Q: What does r2SCAN give for the (1 0 0) face of Fe$_{3}$CoIn (Cm)?
A: The adsorption energy of H by r2SCAN is -0.52 eV, the adsorption energy of N by r2SCAN is -0.70 eV and the adsorption energy of H less that of N by r2SCAN is 0.179 eV.

Task: estimate the r2SCAN result for the (101) surface of Np2Ni3Si5 (Ibam).
Answer: adsorption energy of H by r2SCAN -0.26 eV, adsorption energy of S by r2SCAN -1.57 eV and adsorption energy of H less that of S by r2SCAN 1.32 eV

Q: What does r2SCAN give for the (1 1 0) face of Ni$_{2}$Sb$_{3}$Te (Pm)?
A: The adsorption energy of H by r2SCAN is 0.06 eV, the adsorption energy of OOH by r2SCAN is 3.754 eV and the adsorption energy of H less that of OOH by r2SCAN is -3.70 eV.

Q: What does r2SCAN give for the (5 1 0) face of Ti$_{7}$In$_{3}$ (C2/m)?
A: The adsorption energy of H by r2SCAN is -1.24 eV.

Q: What does r2SCAN give for the (1 0 0) face of hollandite BaRu$_{6}$O$_{12}$ (P4/n)?
A: The adsorption energy of H by r2SCAN is -1.13 eV, the adsorption energy of CO by r2SCAN is -2.566 eV and the adsorption energy of H less that of CO by r2SCAN is 1.44 eV.

Task: estimate the r2SCAN result for the (11$\bar{2}$1) face of TiCoSi (P$\bar{6}$2m).
Answer: adsorption energy of H by r2SCAN -1.03 eV, adsorption energy of N by r2SCAN -1.81 eV and adsorption energy of H less that of N by r2SCAN 0.78 eV

Task: estimate the r2SCAN result for Pd$_{13}$Ga$_{2}$ (P$\bar{1}$).
Answer: adsorption energy of H by r2SCAN -0.69 eV, adsorption energy of S by r2SCAN -1.85 eV and adsorption energy of H less that of S by r2SCAN 1.17 eV

Task: estimate the r2SCAN result for the (1 0 1) face of L10 CoPt.
Answer: adsorption energy of H by r2SCAN -0.54 eV